First-principles data

Crystal	Space group	System	Method	Remark	Result
Al3 Ga1 In2 N6	#157	P31m ordering, 33% unlike pairs	GGA-PBE	-	crystal density 5.128 g cm⁻³; ⟨dNN⟩ 1.953 angstrom; a-axis length 5.683 angstrom; c 10.75 angstrom
LiLaCdSb2	Pmmm	-	AM05	-	incompressibility 53 GPa
Al2 Lu1 O6 Y1	#164	+1.2% axial strain in the [0001] direction	r²SCAN	-	calculated Eg 4.26 eV
beta-diniobium nitride	-	(0001) in-plane biaxial strain of -3.6%	revTPSS	doubtful: the k-mesh, or the interpolation on it, may be too coarse	density of electronic states g(E) within roughly 0.2 eV on either side of the Fermi level 0.365 states/eV per atom